We ran harmonic transition-state theory on optB88-vdW//rev-vdW-DF2 on the elementary step BH₃(ad) → BH₂(ad) + H(ad) on acac-modified Ru(0001) (ligand density 2.5 nm⁻²) (1.59 nm² cell, acac: acetylacetonate) (remark: the same calculation in rev-vdW-DF2 missed its lab check on clean surfaces' barriers; any barrier to entering the layer is left out) and found that its log10(reaction probability per collision from the gas) at 300 °C, site blocking by the layer ignored is 0.0.
When the dissociation of adsorbed CHNH into adsorbed CNH and H on Mo(321) is calculated with r2SCAN+rVV10//rev-vdW-DF2 (remark: the same calculation in rev-vdW-DF2 missed its lab check), the energy barrier for the surface reaction from the adsorbed initial state is 0.60 eV.
When an O atom (bonded to 2 In and 2 Ga; to 1 In and 2 Ga without the defect; 3.30 Å from the defect) at an O vacancy (charge 0; the missing O was bonded to 2 In and 1 Ga; nearest metals In at 1.8 Å, In at 2.3 Å, Ga at 3.0 Å, Ga at 3.1 Å and Ga at 3.3 Å) in amorphous In-Ga oxide (In:Ga = 1:1) is calculated with HSE06 on r2SCAN geometries (remark: such values missed their lab check; a learned potential made the glass; the sign means little, as η is near 1), the ¹⁷O quadrupolar coupling constant C_Q is -1.41 MHz.
We ran r2SCAN+rVV10 on 5-atom Fe cluster on the W(110) surface (most stable flat-lying geometry) and found that its minimum Fe–Fe distance within the cluster is 2.47 Å, its shortest distance to a surface W atom is 2.42 Å, its cluster net charge from Bader analysis is -0.08 e, its cluster net spin magnetic moment from Hirshfeld analysis is 15.0 μB and its E_adh, frozen free-cluster reference (positive = bound) is 15.80 eV.